Simulation summary

We ran HSE03 on tetragonal intermetallic ZrPt8 (I4/mmm, #139) and found that its volume is 16 Å³/atom.

We ran r2SCAN on MoSiB4 (Immm) and found that its theoretical band gap is 0.0 eV.